Simulation summary

Within DFT (r2SCAN), interstitial K in wurtzite InN (P63mc) is found to have a nearest-neighbor K-N distance (charge state +1) of 2.39 Å.